tetragonal intermetallic CrRh₆Sn [P4/mmm, #123], antimony substituting for tin, 1 out of 4; r2SCAN meta-GGA; lattice constant a: 3.848 Å; lattice constant c: 7.710 Å; mean distance from the doped site to its 12 nearest neighbours: 2.771 Å; change in volume per atom: 0.050 %
Cd4HgS4Se [Imm2], (010) surface, 6.3 Å film; r2SCAN meta-GGA; surface energy: 0.43 J/m2
orthorhombic ordered BiSeI₀.₅Cl₀.₅ [Pmn2₁, #31]; r2SCAN+SOC (remark: doubtful: it includes the strain energy of another functional's geometry); energy of mixing from BiSeI and BiSeCl in the Pnma structure: 12.72 meV/atom
tetragonal zirconium tantalum cobalt silicide (ZrTaCoSi₂) [I-4m2, #119]; HSE06 hybrid DFT (remark: doubtful: it includes the strain energy of another functional's geometry); formation energy: -0.52 eV/atom
NaZrS2 [R-3m], (11-20) surface, 3.6 Å film; DFT (PBEsol); surface energy: 0.77 J/m2
monoclinic lanthanum arsenide (LaAs₂) [P2₁/c, #14], (010)-oriented surface, 3.4 Å thick film; HSE06 hybrid DFT; theoretical band gap: 0.00 eV
trigonal InBSb₂ [P3m1, #156]; MACE-MPA-0 (machine-learned potential); formation energy: 0.37 eV/atom
trigonal zirconium oxide (Zr₂O) [P-3m1, #164], (11-20)-oriented surface, 8.2 Å thick film; DFT (PBEsol); density of states within about 0.2 eV of the Fermi level: 0.698 states/eV per atom
cubic iron germanide (Fe₁₃Ge₃) [Pm-3m, #221], osmium substituting for iron (site 2 of 4), 1 out of 26; DFT (PBEsol); density of states within about 0.4 eV of the Fermi level: 0.938 states/eV per atom; spin polarisation near the Fermi level: 4.74 %; net spin moment of the cell: 44.79 μB; largest spin moment on one atom: 2.495 μB
Ta2O5 [Cmmm], Mo substituting for Ta, 12.5% Mo; DD-RSH-CAM; net spin moment of the cell: 1 μB; largest spin moment on one atom: 0.559 μB
orthorhombic ordered GaP₀.₂₅As₀.₂₅Sb₀.₅ [Pmm2, #25], neutral gallium on the phosphorus site, 32-atom supercell; r2SCAN meta-GGA; mean outward shift of the defect site's first shell of neighbours: 0.053 Å; largest shift of a host atom: 0.161 Å
rhombohedral Bi₃Y₈SbTe₄ [R-3m, #166], neutral vacant tellurium site (site 1 of 2), 32-atom supercell; DFT-LDA; density of states within about 0.4 eV of the Fermi level: 0.449 states/eV per atom
tetragonal intermetallic RuSn₂ [I4/mcm, #140], cadmium substituting for ruthenium, 1 out of 8; mBEEF; density of states within about 0.4 eV of the Fermi level: 0.483 states/eV per atom
triclinic Al₂Ga₆N₅As₃ [P1, #1], neutral gallium on the arsenic site (site 2 of 3), 32-atom cell, μi = μi(pure element); HSE06 hybrid DFT (remark: doubtful: it includes the strain energy of another functional's geometry); formation energy: 1.80 eV
monoclinic CrLaOSe₂ [C2/m, #12], cobalt substituting for chromium (12-fold site), 1 out of 6; MS-PBEl (remark: doubtful: it includes the strain energy of another functional's geometry); substitution energy: 1.83 eV
rhombohedral La₈P₃NTe₄ [R-3m, #166], neutral vacant lanthanum site (next to 3 P and 3 Te), 32-atom supercell; HSE12s; density of states within about 0.4 eV of the Fermi level: 0.295 states/eV per atom